hcp Ru(0001)–O–Ru(0001) junction with 45.6 O atoms per nm², listed from the bottom up, close-packed rows parallel by RPBE (remark: the same calculation in r2SCAN missed its lab check; an idealized interface; the parted faces rebuild; a small or negative work is unsure; a lower structure may exist) → work of separation (at the weakest cut) 0.10 J/m²
wurtzite gallium nitride, Zr_Ga defect, charge +1, no free-carrier scattering, 1e20 defects/cm³, averaged over directions by r2SCAN + T-matrix and Boltzmann transport (remark: this method missed its lab check on dopants that give free carriers; the defect's scattering is probably a little low) → reduction of the lattice thermal conductivity at 300 K 36 %, added thermal resistivity at 300 K 2.4 m K/kW
Zn/Zr co-doped zinc-blende GaN (16.7% Zn and 16.7% Zr, as fractions of cation sites), stress-free, one quasi-random Ga32Zn8Zr8N48 cell by HSE06 on r2SCAN+rVV10 geometries (remark: not checked against measurements) → highest filled level relative to the wurtzite phase's (aligned at the anions) -0.34 eV, lowest empty level relative to the wurtzite phase's (aligned at the anions) -0.08 eV
methylated amorphous SiO2 (a model of SiOCH), with 2.8 Si-CH3 and 1.4 OH per nm², (3-aminopropyl)triethoxysilane adsorbed, 1.45 nm² cell, gas at 10 Pa by transition-state theory on r2SCAN+rVV10 (remark: not checked against measurements; one patch of a glass that a learned potential made; the slab may have a lower form) → log10 of the equilibrium fractional coverage by the intact molecule, ignoring reactions (250 °C) -4.2